Computed values

When a 2D form of CdBr₂ is calculated with GLLB-SC (remark: doubtful), the hole mass (harmonic mean over directions) is 1.053 m_e.

We ran r²SCAN+rVV10 on NiPtO4 in P-3m1 (-3% uniaxial strain along [0001]) and found that its hole mass (harmonic mean over directions) is 2.344 m_e, its energy relative to the unstrained cell is 1.476 meV/atom and its uniaxial stress, positive in tension is -1.559 GPa.

When Al₆Se₅S in P3m1 (at 1.5 GPa) is calculated with r²SCAN+D4, the hole mass (harmonic mean over directions) is 0.459 m_e.

When ordered Si₀.₅Sn₀.₅ in P3m1 (-2.25% biaxial strain in the (0001) plane) is calculated with r²SCAN, the hole mass (harmonic mean over directions) is 0.148 m_e, the energy relative to the unstrained cell is 13.85 meV/atom and the mean in-plane stress, positive in tension is -3.753 GPa.

When spinel CdAl₂O₄ in Fd-3m (at 4 GPa) is calculated with optB88-vdW (remark: doubtful), the hole mass (harmonic mean over directions) is 0.752 m_e.

When LiCa2AgCl6 in R3 (+2% biaxial strain in the (0001) plane) is calculated with AM05, the hole mass (harmonic mean over directions) is 3.260 m_e, the energy relative to the unstrained cell is 2.472 meV/atom and the mean in-plane stress, positive in tension is 0.815 GPa.

We ran EV93 on InGa3Al4N8 in P3m1 and found that its hole mass (harmonic mean over directions) is 0.855 m_e.

We ran rev-vdW-DF2 on Bi₆S₄Se₂Te₃ in Cm (remark: doubtful) and found that its hole mass (harmonic mean over directions) is 0.284 m_e.

We ran rev-vdW-DF2 on CuC2N3 in Cmcm (+1.2% shear strain between [001] and [100]) (remark: doubtful) and found that its hole mass (harmonic mean over directions) is 1.091 m_e.

We ran LDA on H₆SeSBr₂ in R3m (+0.5% biaxial strain in the (0001) plane) (remark: doubtful) and found that its hole mass (harmonic mean over directions) is 0.799 m_e.

We ran LDA on BAlN₂ in Pca2₁ (-3% biaxial strain in the (001) plane) and found that its hole mass (harmonic mean over directions) is 0.766 m_e.

When AgSbS₁₆F₆ in C2/c is calculated with r²SCAN+D3(BJ)-ATM (remark: doubtful), the hole mass (harmonic mean over directions) is 3.360 m_e.

When C14H6Br2O2 in P-1 (at 2 GPa) is calculated with r²SCAN+D3(BJ) (remark: doubtful), the hole mass (harmonic mean over directions) is 5.417 m_e.

When RaAs₂O₆ in P-31m (+2.4% uniaxial strain along [1-100], other dimensions held) is calculated with SOGGA (remark: doubtful), the hole mass (harmonic mean over directions) is 2.298 m_e.

When PbSrSTe in R3m is calculated with r²SCAN+rVV10, the hole mass (harmonic mean over directions) is 0.487 m_e.

We ran SG4 on C₄H₁₂F₄O₂Te₂Ge₂ in P-1 (at 4.5 GPa) and found that its hole mass (harmonic mean over directions) is 2.358 m_e.